Computed values

When SnZnNa2S4 (tetragonal, I-4) is measured, the band gap is 3.1 eV.
Task: estimate the DFT-HSE06 result for SnZnNa2S4 (No. 121).
Answer: calculated lowest direct band-gap energy E_dir 2.622 eV and hole eff. mass (directional harmonic avg.) 1.599 m₀